## trigonal Li5B6C6 in No. 162
r2SCAN results
rigidity modulus: 95 GPa
Young's modulus of elasticity: 233 GPa

## trigonal MgZn4Te5 in No. 156, (10-10)-oriented surface
r2SCAN+rVV10 results
surface energy γ: 0.39 J m-2

## Cu2NiO4 in C2/c
Meep, on r2SCAN+U with the gap of HSE06 results
WGP extinction ratio at 193 nm: 11.2 dB
wire-grid transmission for the passed polarisation at 193 nm: 26 %

## monoclinic YScSiO5 in No. 15
derived from first-order quasi-harmonic phonons in HSE06 (with r2SCAN's k-mesh correction) results
absolute difference between the HSE06 mean linear thermal expansion coefficient from 300 to 1000 K and 5 × 10⁻⁶/K: 1.8 ppm/°C

## tetragonal TiGeO4 in No. 119
HSE06 results
theoretical minimum direct band gap: 4.34 eV
theoretical E_gap with SO coupling: 4.12 eV
density: 4.69 g/cm3
formation energy ΔE_cp relative to the most competing phases: 51 meV atom⁻¹

## triclinic TlScZr3Ti4O16 in No. 1
r2SCANh results
theoretical E_g: 4.89 eV

## tetragonal ZnSi2CN2 in No. 119
r2SCAN results
volume per atom: 10.2 Å^3/atom

## monoclinic CAsOF7 in No. 8
HSE06 results
theoretical minimum direct band gap: 7.74 eV

## cubic RhAsSe in No. 198
r2SCAN+rVV10 results
volume per atom: 17.5 Å^3/atom

## orthorhombic Hg2PoSe in No. 59
r2SCAN+rVV10 results
density: 8.83 g/cm3
formation energy ΔE_cp relative to the most competing phases: 162 meV atom⁻¹
cohesive energy: 1.65 eV atom⁻¹
N(E_F): 0.40 per eV per atom

## rhombohedral MgAs2Te2Se2 in No. 166
vdW-DF-cx results
density: 5.68 g/cm3
formation energy ΔE_cp relative to the most competing phases: 14 meV atom⁻¹

## hexagonal LiCu2Sn in No. 194
r2SCAN results
net magnetic moment μ: 0.00 μB per atom

## InSiSe in R-3m
r2SCAN results
density: 4.52 g/cm3
formation energy ΔE_cp relative to the most competing phases: 42 meV atom⁻¹
cohesive energy: 3.61 eV atom⁻¹

## Cu4ZnGa4Al3 in P-43m
r2SCAN results
bandwidth of hyperbolic dispersion: 0.00 eV
chroma in the L*a*b* color space: 18
CIELAB lightness: 75
a* (CIE 1976 L*a*b*): 11
color coordinate b*: -15
minimum plasma energy over polarizations: 7.93 eV

## MgRu2RhIr2 in P4mm
r2SCAN results
incompressibility: 251 GPa

## tetragonal Ta2Fe4ZnSn in No. 123
r2SCAN+rVV10 results
volume per atom: 14.0 Å^3/atom

## tetragonal Li3MgCu2Si2 in No. 115
r2SCAN results
ΔE_f: -0.23 eV atom⁻¹

## orthorhombic Cs4SrO3 in No. 61
r2SCAN results
net magnetic moment μ: 0.00 μB per atom

## Al2Mo3O8 in P63mc
r2SCAN results
net magnetic moment μ: 0.00 μB per atom

## orthorhombic Cr3BN in No. 63
r2SCAN results
density: 6.41 g/cm3
formation energy ΔE_cp relative to the most competing phases: 196 meV atom⁻¹
cohesive energy: 4.64 eV atom⁻¹
N(E_F): 0.55 per eV per atom

## zinc-blende ZnTe, temperature: 300
r2SCAN results
r2SCAN-BTE phonon thermal conductivity at room temperature, maximised over all directions: 19.07 W m-1 K-1
isotope-pure κ_ph at room temperature, averaged over directions (BTE, r2SCAN): 19.89 W m-1 K-1
4-phonon to total scattering rate ratio for heat-carrying modes (phonon BTE, r2SCAN, 300 K): 23.0 %
phonon mean free path at 50% cumulative lattice thermal conductivity at room temperature (BTE, r2SCAN): 464.3 nm
r2SCAN phonon thermal conductivity in the a direction at room temperature from Boltzmann transport theory: 19.07 W m-1 K-1
lattice contribution to the thermal conductivity along b at room temperature (Boltzmann transport, r2SCAN meta-GGA): 19.07 W m-1 K-1
experiment: thermal conductivity = 0.18 W/(cm K) (300 K, lattice part)

## NaLiCa4Sb2O2 in I4/mmm
HSE06 results
theoretical E_g: 1.13 eV

## monoclinic BaBi4O in No. 12
a learned potential, on a structure that the potential relaxed and DFT didn't results
V_MLIP (MLIP-relaxed geometry, not DFT-relaxed): 32.15 Å^3/atom
MLIP formation energy (MLIP-relaxed structure, no DFT relaxation): -0.833 eV atom⁻¹
machine-learned force field energy above the hull of competing phases (MLFF-optimised geometry, not optimised by DFT): 125 meV atom⁻¹

## orthorhombic (OF2)(PF5) in No. 38
r2SCAN+rVV10 results
theoretical E_g: 4.04 eV

## triclinic Li4MoO5 in No. 2
HSE06 results
remark: with a line 89% as strong at 254 cm⁻¹
HSE06 frequency of the strongest IR mode: 615 cm-1

## hexagonal LaPt4Cu in No. 187, (30-31)-oriented surface
r2SCAN results
surface energy γ: 1.64 J m-2

## tetragonal GdYH2O2 in No. 115, temperature: 300
Boltzmann equation in the hybrid HSE06 results
remark: without scattering by spins
HSE06-BTE ⟨κ_l⟩ at room temperature: 21.97 W m-1 K-1
lattice thermal conductivity along the least conductive direction at room temperature (BTE, HSE06): 20.03 W m-1 K-1
highest-to-lowest directional ratio of lattice thermal conductivity κ_l at room temperature obtained by solving the BTE with HSE06: 1.15

## BN in P63/mmc
r2SCAN results
rigidity modulus: 92 GPa
Young's modulus of elasticity: 224 GPa
experiment: Young's modulus = 33.8 GPa (hexagonal, ceramic, 298 K, hot-pressed, perpendicular to pressing direction); BN (cubic (c-BN), F-43m): shear modulus = 405 GPa

## cubic Li6Zn13O16 in No. 218
r2SCAN results
rigidity modulus: 49 GPa
Young's modulus of elasticity: 131 GPa

## monoclinic MgZr4N6 in No. 12, temperature: 300
Boltzmann equation in PBEsol results
PBEsol-BTE ⟨κ_lat⟩ at room temperature: 6.06 W m-1 K-1
smallest eigenvalue of κ_lat (PBEsol, phonon BTE, T = 300 K): 4.18 W m-1 K-1
max/min anisotropy ratio of κ_lat at room temperature from Boltzmann transport calculations using the PBEsol functional: 1.78
average phonon linewidth-to-frequency ratio at room temperature from the Boltzmann transport equation with PBEsol: 2.74 %
κ_C/(κ_P + κ_C) at room temperature (PBEsol phonon BTE): 8.67 %

## rhombohedral GaAlGe2Si4Te2 in No. 160
r2SCAN+rVV10 results
density: 4.12 g/cm3
formation energy ΔE_cp relative to the most competing phases: 14 meV atom⁻¹
cohesive energy: 4.08 eV atom⁻¹

## MnP-type NiSi in Pnma
r2SCAN results
ΔE_f: -0.47 eV atom⁻¹
experiment: formation enthalpy = -89.6 kJ/mol, or -0.464 eV/atom (298 K)